First-principles data

[vdW-DF-C09] GeSi2N4 (Pm), S substituting for N (site 5 of 8), 1 in 16: net spin moment of the cell = 0.976 μB, largest spin moment on one atom = 0.339 μB
[PBE] lanthanum yttrium oxide La5YO9 (R3), N at the O position (site 2 of 5), substituted fraction x = 1/18: net spin moment of the cell = 1 μB, largest spin moment on one atom = 0.434 μB